Simulation summary

O-site C in α-quartz silicon dioxide (P3<sub>2</sub>21, #154) (lowest-energy structure taken separately for each charge) was studied in DFT-r2SCAN (remark: not checked against measurements), where its relaxation volume ΔV<sub>rel</sub> of the 0 charge state equals 11.0 Å^3.

the gas-phase dissociation HfCl3(NHMe) → HfCl2(NHMe) + Cl was studied in CCSD(T)//ωB97X-D3(BJ) (remark: not checked against measurements), where its D_0 equals 5.27 eV.

Within transition-state theory on rev-vdW-DF2//r²SCAN+rVV10 (no better than guessing on published processes), the initial uptake of bis(cyclopentadienyl)dihydridomolybdenum with no inhibitor on bare TiN(100) versus amorphous Al<sub>2</sub>O<sub>3</sub> with 7.2 OH per nm² (under 10 Pa of precursor) (remark: this method missed its lab check on sticking probabilities; first steps on ideal surfaces, not a film's selectivity; one patch of a glass that a learned potential made; the slab has a lower form; this approach missed its lab check on selectivity; uptake on TiN(100) may be too high) is found to have a log10 of the uptake rate ratio, TiN(100) versus Al<sub>2</sub>O<sub>3</sub>, 150 °C of 12.2 and a log10 of the uptake rate ratio, TiN(100) versus Al<sub>2</sub>O<sub>3</sub>, 250 °C of 10.7.

a single gas-phase pair of neutral Fe and Pb atoms (lowest state found, referenced to the free atoms) was studied in scalar-relativistic r²SCAN (remark: not checked against measurements), where its potential energy of interaction with the atoms 0.8 Å apart equals 474.9 eV and its potential energy of interaction with the atoms 0.9 Å apart equals 295.0 eV.

The reaction Hf-O + HF → Hf-F + H-O of one molecule with one Hf-O bond in amorphous Hf<sub>2</sub>Si<sub>2</sub>O<sub>5</sub>N<sub>2</sub> network (at one 1.89 Å bond picked as typical, with the attacked Hf bonded to 3 O and 2 N, and the leaving O to 1 Si and 1 Hf at an angle of 157° to the bond, at the transition state) was studied in r²SCAN+rVV10 (remark: a learned potential made the glass; the attacked bond doesn't fully break), where its imaginary normal-mode frequency with the remainder of the glass matrix immobilized equals 221 cm-1, its distance between the attacked Hf and the leaving O equals 2.08 Å, its d(Hf–F) between the attacked atom and the F from the molecule equals 2.10 Å, its d(F_molecule–H_transferred) equals 1.56 Å and its leaving O–transferred H separation equals 1.02 Å.

Within r²SCAN+rVV10, the reaction BCl3(g) → BCl2* + Cl* (dissociative adsorption) at two neighbouring atoms of a step's edge (bare Si and bare Si) on otherwise H-terminated Si(001)-(2×1) with nonrebonded SB steps (cell cross-section 4.73 nm² parallel to the surface) is found to have a new B-Si bond length in the product of 2.01 Å and a new Cl-Si bond length in the product of 2.09 Å.

Within PBEsol on r²SCAN geometries, an additional aluminum atom in the amorphous MgSiO<sub>3</sub> matrix (E<sub>F</sub> = E<sub>g</sub>/2 above the VBM) (remark: not checked against measurements; a learned potential made the glass) is found to have a thermodynamically stable charge state of 3 e.

the gas-phase dissociation Ta(NtBu)(NMe2)2 → Ta(NtBu)(NMe2) + NMe2 was studied in r²SCAN-D4//ωB97X-D3(BJ) (remark: not checked against measurements), where its D_0 equals 3.93 eV.